DFT results

According to LAK ΔSCF on r2SCAN geometries, a Zn atom (neighbours O at 1.91, 2.09 and 2.09 Å; H at 1.60 Å; nearest metal Ga at 2.82 Å; 1.6 Å from the defect) at an O vacancy holding one H (charge -1; as H on metal; the missing O was bonded to 2 In and 1 Zn; nearest metals In at 1.8 Å, In at 1.8 Å, Zn at 2.0 Å, Ga at 3.0 Å and Ga at 3.4 Å) in a-InGaZnO4 obtained at a quenching rate of 3 K ps⁻¹ (remark: not checked against measurements; a learned potential made the glass; metals trap two of the electrons, and in HSE06 such forms are almost never as stable as charge +1; without the cell's charged background, about 0.2 eV higher per unit of positive charge) has an EB(Zn 2p) − ⟨EB(Zn 2p, defect-free film)⟩ of 0.29 eV.